Crystal & System & Method & Remark & Standard deviation of the whole ESR pattern from In, Ga and H hyperfine splittings [mT] & Standard deviation of the whole ESR pattern from In, Ga and H hyperfine splittings (without the nucleus that adds most) [mT] & Participation ratio of the spin (as a share of a cell of about 170 atoms) \\
\hline
a-InGaZnO4 at a low density of 5.24 g/cm³ & O vacancy (charge +1; the missing O was bonded to 2 Ga and 1 Zn; nearest metals Ga at 1.7 Å, Ga at 1.8 Å, Zn at 3.3 Å, Ga at 3.9 Å and In at 3.9 Å) & HSE06 on r2SCAN geometries & not checked against measurements; a learned potential made the glass; this form is never the stable one in HSE06 & 76.1 & 13.8 & 0.034 \\